Calculated properties

With PBEsol, we obtain for CoNi3Si8 (space group P4/mmm) a density of states within about 0.4 eV of the Fermi energy of 0.182 states/eV per atom.